Calculated properties

formula, space group, system, method, remark, net magnetic moment μ [Bohr magnetons per atom]
Zr2CrZn, P4/mmm, "(110) surface, 4.6 Å film", r²SCAN+rVV10, -, 0.47
tetragonal intermetallic CaCo2Sn2(101) surface, I4/mmm, thickness t = 3.9 Å, BEEF-vdW, -, 0.40
titanium iron arsenide (Ti4Fe2As3), -, "slab cut parallel to the (010) plane, film thickness ca. 11 Å, Miller–Bravais indices {10-10} in the hexagonal parent, Zr substitution at the outermost Ti positions", r2SCAN, -, 0.43
monoclinic cobalt aluminum silicide (Co2AlSi), P2_1, -, r2SCAN, -, 0.26
orthorhombic nickel titanium oxide (NiTi2O5), Cmcm, -, LDA+U, -, 0.25
BaSr2FeSn2O9, P-3m1, -, HSE06, -, 0.27
tetragonal DyCuOSe, P4/nmm, -, rMS-RPBEl, not the ground state, 1.24
cubic titanium cobalt boride (Ti2Co6B), Fm-3m, "(111) facet, thickness t = 16.7 Å", PBEsol, -, 0.14
Sc2FeSi2, C2/m, "(010) surface, 7.9 Å film", PBEsol, -, 0.15
orthorhombic intermetallic IrNi5PtAg, I2_12_12_1, -, PBEsol, doubtful, 0.25
hexagonal manganese iron arsenide (MnFeAs), P-62m, "(10-10) facet, thickness t = 5.4 Å", r²SCAN+rVV10, -, 2.05
cubic cesium manganese bromide (Cs2MnBr6), Fm-3m, "(111) facet, thickness t = 12.2 Å", r2SCAN, -, 0.33
orthorhombic CrCl2I, Cmcm, -, HSE06, not the ground state, 0.75
FePt5Zn4, P4/mmm, "(101) surface, 11.1 Å film", optB88-vdW, -, 0.36
rhombohedral intermetallic Pd2NiAu(11-20) surface, R-3m, thickness t = 4.1 Å, HSE12s, "doubtful: the run may have ended in a false, metastable or unconverged electronic or spin state", 0.40
orthorhombic calcium iron nitride (Ca3FeN3), Cmcm, "(001) facet, thickness t = 12.4 Å", HSE06, -, 0.43
MnSbTe, P3m1, "sheet, 2 layers", LDA, -, 0.91
orthorhombic intermetallic Fe5Ga, Cmmm, -, HSE06, -, 2.34
trigonal intermetallic Fe7GaAl4(10-10) surface, P-3m1, thickness t = 3.5 Å, HISS, -, 1.59
intermetallic Hf2Mn3Fe, -, "slab cut parallel to the (10-10) plane, ≈12-Å-thick layer, indices in the ordered crystal's lattice basis", r2SCAN, doubtful, 0.67
Ti3Pd3Ge2Si, -, "slab cut parallel to the (10-10) plane, around 11 Å in thickness, indices relative to the ordered structure's axes, outermost Ge exchanged for Sn", HSE06, -, 0.25
rhombohedral Eu2PBr(10-10) surface, R-3m, thickness t = 3.6 Å, HSE06, -, 3.50
orthorhombic intermetallic Co3PdNi, Cmcm, -, r2SCAN, -, 1.28
Y2Co2Ga, Cmmm, "(100) surface, 7.4 Å film", PBEsol, -, 0.19